DFT results

When La2O7Zr2 (#227) is calculated with HSEsol (remark: without LO-TO splitting), the highest optical phonon frequency at Γ is 760 1/cm.
We ran HSE06 on O8Pb3V2 (#5) (remark: without LO-TO splitting) and found that its highest optical phonon frequency at Γ is 873 1/cm.